Computed values

HSE06 hybrid DFT predicts that a niobium atom occupying a hafnium lattice site neighboring an oxygen vacancy defect in m-hafnium oxide (charge -3, spin 1, on the O site with 3 Hf at a mean 2.08 Å, about C1 symmetry, nucleus: Nb with 4 O at 2.10 to 2.24 Å and 1 Hf at 2.78 Å, part of the defect and with the most spin) (remark: transition-metal guests' couplings missed their lab check; the ground state is unsure; much of the isotropic part may be the PAW potential's error; the PAW potential put a test molecule's isotropic part far off; the orbital term is left out, and may be large) has an A_iso(⁹³Nb) of -46.7 MHz. r²SCAN on HSE06 geometries gives Nb on Si's site in beta-Si3N4 in P63/m (charge 0, spin 1/2, about Cs symmetry, nucleus: Nb with 5 N at 1.94 to 2.76 Å, part of the defect and with the most spin) (remark: transition-metal guests' couplings missed their lab check; much of the isotropic part may be the PAW potential's error; the PAW potential put a test molecule's isotropic part far off; the orbital term is left out, and may be large; in a test radical the isotropic part was over 25% off the all-electron value) an A_iso(⁹³Nb) of -210 MHz.